Cd3MgSeTe3 [Pmm2, no. 25], neutral Te-site vacancy (V_{Te}) (site 1 of 3), 32 atoms per supercell, pure elements as reference
functional: vdW-DF-cx
remark: doubtful: it includes the strain energy of another functional's geometry
formation energy: 2.46 eV

Hg3As2Cl2 [P-1, no. 2], neutral As-site vacancy (V_{As}), 35 atoms per supercell, pure elements as reference
functional: OFR2
remark: doubtful: it includes the strain energy of another functional's geometry
formation energy: 1.14 eV